Calculated properties

Al₃BN₄ (P-6m2, No. 187) was studied in LDA (remark: doubtful: it relaxed to a cell whose proportions differ from the given one's by over 8%), where its energy of mixing from BN and AlN in the P-6m2 structure equals 467.1 meV/atom. AlBN2 (P-6m2) was studied in rVV10 (remark: doubtful: the cell and its end members may not have kept one structure), where its energy of mixing from BN and AlN in the P-6m2 structure equals 673.6 meV/atom.